Computed values

W2MoGe2Si4 (I4mm), (110) surface, 6.9 Å film | r²SCAN | density of states within about 0.2 eV of the Fermi level: 0.678 states/eV per atom
GaRh₃(100) (No. 59), film 8.7 angstroms in thickness | r²SCAN | density of states within about 0.2 eV of the Fermi level: 1.044 states/eV per atom